Simulation summary

HgIn14Ge6S28 in P-1; r2SCANh; density: 4.61 g/cm³; energy above competing phases: 88 meV/atom
MgAl2GeP4 in Pc; r2SCAN; density: 2.68 g/cm³; energy above competing phases: 23 meV/atom; cohesive energy: 3.84 eV/atom